crystal; symmetry; case; functional; largest lasting moment of a d shell in the paramagnet [μB]; largest instantaneous moment of a d shell [μB]
RuI3 (ruthenium(III) iodide); P-31m; point defect V_Ru⁰, 24-atom cell; PBEsol+DMFT; 0.683; 1.554